SrYAgTe₃ (P2₁/m); r2SCAN+rVV10; vibrational contribution to the free energy at 50 K: 17 meV atom⁻¹; vibrational contribution to the free energy at 100 K: 10 meV atom⁻¹; vibrational contribution to the free energy at 200 K: -20 meV atom⁻¹; vibrational contribution to the free energy at 298 K: -61 meV atom⁻¹; vibrational contribution to the free energy at 600 K: -233 meV atom⁻¹; vibrational contribution to the free energy at 1000 K: -521 meV atom⁻¹
ZrV₂Se₄ (Cm); r2SCAN and PBEsol+U; elastic constant C44: 49.5 GPa; elastic constant C55: 44.1 GPa; elastic constant C66: 39.7 GPa; elastic constant C15: -10.3 GPa; elastic constant C25: 7.5 GPa; elastic constant C35: 10.5 GPa
K₂AuAsS₄ (P2₁/m); r2SCAN+rVV10; mean K on-site force constant: 26 N/m; mean Au on-site force constant: 129 N/m; mean As on-site force constant: 324 N/m; mean S on-site force constant: 135 N/m
BiSiSe₃ (R3̄), holes; HSE06 with spin–orbit coupling; peak τ-scaled power factor σS²/τ at 300 K: 3.2 ×10¹⁰ W/(m K² s); peak τ-scaled power factor σS²/τ at 600 K: 11 ×10¹⁰ W/(m K² s); peak τ-scaled power factor σS²/τ at 900 K: 22 ×10¹⁰ W/(m K² s)